First-principles data

| Crystal | Case | Method | Remark | ⁶⁷Zn Fermi contact parameter a [MHz] | ⁶⁷Zn anisotropic hyperfine constant b (A∥ = a + 2b) [MHz] |
|---|---|---|---|---|---|
| rutile stannic oxide | N–Zn defect pair (N_O–Zn_Sn), charge -2, spin 1/2, about C2v symmetry, nucleus: Zn with 1 N at 2.06 Å and 5 O at 2.06 to 2.14 Å, part of the defect, 2.06 Å from the atom with the most spin | DD-PBE0 on HSE06 geometries | the isotropic part lacks core polarization | -18.7 | -0.74 |